Computed values

r2SCAN run on cubic InAl₃P₄ in P4̄3m, Siᵢ center, an ordered alloy (remark: the guest may have taken a host atom's site) finished: Si–P nearest-neighbour bond length for charge +4 = 2.26 Å, Si–P nearest-neighbour bond length for charge 0 = 2.27 Å